Calculated properties

| Compound | Space group | Case | Theory | Remark | Smallest-magnitude principal component of A(²⁷Al) [MHz] | ²⁷Al principal hyperfine constant Aii (middle in magnitude) [MHz] | Largest-magnitude principal value of the ²⁷Al hyperfine tensor [MHz] |
|---|---|---|---|---|---|---|---|
| wurtzite AlN | P63mc | Zn on Al's site next to Zr on Al's site, charge -1, spin 1/2, about Cs symmetry, nucleus: Al with 4 N at 1.87 to 1.88 Å, 2.95 Å from the atom with the most spin, mean of 2 alike | HSE06 | the isotropic part lacks core polarization | 12.7 | 13.6 | 14.8 |
| alpha-Al₂O₃ | - | Pt incorporated on the Al sublattice, charge 0, spin 1/2, about C1 symmetry, nucleus: Al with 6 O at 1.84 to 1.99 Å, 2.81 Å from the atom with the most spin | HSE06 | the isotropic part lacks core polarization | -4.50 | -6.09 | -6.45 |